DFT results

hybrid DFT (HSE06) predicts that RbKSc2As2O [I4mm] has a calculated band gap of 0.67 eV. DFT (PBEsol) predicts that Pd2CuIn [P4/mmm] (-1% biaxial strain in the (110) plane) has a calculated band gap of 0.00 eV. BEEF-vdW gives SrCaFePbO$_6$ [F-43m, No. 216] a calculated band gap of 0.00 eV. DFT-LDA predicts that Ti2SnN [P63/mmc] (+2% biaxial strain in the (0001) plane) has a calculated band gap of 0.00 eV.